DFT results

PBEsol predicts that a two-dimensional (2D) nanosheet of ordered W0.5Mo0.5Se2 (uniaxially strained by +0.8% along a shortest lattice vector) has an electron affinity χ of 3.73 eV.
HSE06@PBE predicts that a sheet of Hf3S5Te (+6% biaxial strain in its plane) (remark: doubtful) has an electron affinity χ of 4.33 eV.
r2SCAN predicts that a two-dimensional (2D) nanosheet of ordered Sn0.5Si0.5S0.5Se1.5 (remark: doubtful) has an electron affinity χ of 5.59 eV.
PBEsol predicts that a sheet of Pb2SSe (remark: doubtful) has an electron affinity χ of 3.06 eV.